{"compound": "Sr2Rh", "space_group": "Fm-3m", "method": "LDA", "energy of formation [eV per atom]": -0.11}
{"compound": "LiMgP", "space_group": "P63mc", "method": "PBEsol", "energy of formation [eV per atom]": -0.67}
{"compound": "ZnFr₂F₄", "space_group": "I4/mmm", "method": "r2SCAN+D4+SOC", "energy of formation [eV per atom]": -2.81}
{"compound": "AlHgZnKS₄", "space_group": "C2", "method": "PET-MAD-S 1.6 (machine-learned potential)", "energy of formation [eV per atom]": -1.01}
{"compound": "Ca2SnTe3", "space_group": "Immm", "method": "PET-OMAD-S (machine-learned potential)", "energy of formation [eV per atom]": -1.18}
{"compound": "SnTiS₂Te₂", "space_group": "P3m1", "method": "r2SCAN+D3(BJ)+SOC", "energy of formation [eV per atom]": -0.71}
{"compound": "BiGa₂Co₄Nb₄Sb", "space_group": "I4̄", "method": "PET-OMat-S (machine-learned potential)", "energy of formation [eV per atom]": -0.27}
{"compound": "AuCa₂P", "space_group": "Fm3̄m", "method": "r²SCAN", "energy of formation [eV per atom]": -1.03}